DFT results

monoclinic HfO2 in P21/c, Al on Hf's site, net spin 1 μB at charge 0 and 0 μB at charge -1 by DD-r²SCAN (remark: the same atoms are lower as another defect; such values missed their lab check) => effective harmonic phonon energy of the q = 0 potential energy curve in the 0/-1 configuration coordinate diagram 29 meV, relaxation energy in charge state -1, from the equilibrium geometry of charge state 0 1.50 eV, S (q = -1, from the q = 0 geometry) 44, effective harmonic phonon energy of the q = -1 potential energy curve in the 0/-1 configuration coordinate diagram 30 meV, emission FWHM at 0 K for electron capture in charge state 0 0.56 eV